DFT results

[r²SCAN] Ac2 Mg1 Mn1 S6 [P2_1/c, monoclinic]: energy above the hull (EAH) = 52 meV atom⁻¹, atomization energy per atom = 4.78 eV atom⁻¹, density = 5.43 g/cc, formation enthalpy with spin-orbit coupling = -1.809 eV atom⁻¹
[r²SCAN] CsNa2Cl3·2H2O [C2/c]: density-of-states mass of conduction electrons = 0.43 m_0, conduction band effective density of states N_c at room temperature = 7.1e+18 cm^-3, gap to the next-higher conduction band = 1.71 eV, hole mass = 3.1 m_0, hole DOS mass m_dh = 11 m_0, 300 K effective density of valence-band states N_V = 8.6e+20 cm^-3